[DD-PBE0 on HSE06 geometries] cubic BN, complex formed by a S atom occupying a N lattice site and a C atom occupying a N lattice site (S_N–C_N), charge +1, spin 1/2, about Cs symmetry, nucleus: N with 4 B at 1.55 to 1.58 Å, 2.56 Å from the atom with the most spin: isotropic ¹⁴N hfcc = 7.49 MHz, nitrogen-14 anisotropic hyperfine parameter (A∥ − a)/2 = 4.08 MHz, e²Qq/h (¹⁴N) = 0.52 MHz, net unpaired spin inside the atomic Voronoi polyhedron = 0.063 electrons
[PBEsol on HSE06 geometries] AlN, Ag atom occupying an Al lattice site (Ag_Al), charge +1, spin 3/2, about C3v symmetry, nucleus: N with 3 Al at 1.89 Å and 1 Ag at 2.13 Å, 2.13 Å from the atom with the most spin: isotropic ¹⁴N hfcc = 4.24 MHz, nitrogen-14 anisotropic hyperfine parameter (A∥ − a)/2 = 5.20 MHz, e²Qq/h (¹⁴N) = 3.19 MHz, net unpaired spin inside the atomic Voronoi polyhedron = 0.399 electrons